r²SCAN+rVV10 run on monoclinic Co2 Fe1 Te4 in C2/m finished: DOS near EF (about ±0.2 eV) = 0.395 states/eV per atom, DOS spin polarization near EF = -14.36 %, maximum site-projected spin moment = 2.663 Bohr magnetons
MACE-MPA-0+D3(BJ) (machine-learned potential) run on TiSiO4 in Cmmm finished: B0 = 263 GPa
PBEsol run on orthorhombic ordered GaP0.5As0.5 in Pmn21 finished: average volume per atom = 21.3 A^3/atom
PBE+U run on ZnCuRh4O8 in F-43m, -3.6% biaxial strain in the (111) plane finished: average volume per atom = 10.9 A^3/atom